GGA-PBEsol predicts that Ruddlesden-Popper Ba2SnO4 [I4/mmm] (-0.5% uniaxial strain along [001]) has an energy difference ΔE with respect to the unstrained lattice of 0.228 meV atom⁻¹ and a longitudinal stress in uniaxial tension (+) or compression (−) of -0.822 GPa.